First-principles data

* Ni1 Se1 Te1 [#156], nickel-site cobalt, substitution level 1/9: r2SCAN+rVV10 substitution energy 0.1 eV
* TiMo2NbS8 [P3m1], Sb substituting for Mo (site 2 of 2), 1 in 6: DFT-LDA (remark: doubtful: it includes the strain energy of another functional's geometry) substitution energy 4.9 eV
* Al1 As2 Ga1 [#156], gallium-site tin (site 3 of 3), substitution level 1/9: DFT-LDA (remark: doubtful: it includes the strain energy of another functional's geometry) substitution energy 1.3 eV
* CdZn2S3 [P3m1], Cu substituting for Cd, 1 in 4: MACE-MPA-0 (machine-learned potential) substitution energy 0.9 eV
* C1 Hf1 N2 Zr2 [#107], hafnium-site titanium, substitution level 1/5: PET-OMat-S (machine-learned potential) substitution energy 0.5 eV
* Heusler VMn2Al [#225], aluminum-site gallium, substitution level 1/8: PET-OMat-S (machine-learned potential) substitution energy 0.3 eV
* Cd5BeS3Se3 [P3m1], Cl substituting for S (site 1 of 3), 1 in 12: DFT (PBEsol) (remark: doubtful) substitution energy 0.6 eV
* S1 Se1 Sn1 [#8], selenium-site bromine (site 4 of 4), substitution level 1/8: PET-OMat-S (machine-learned potential) (remark: doubtful: it includes the strain energy of another functional's geometry) substitution energy -0.4 eV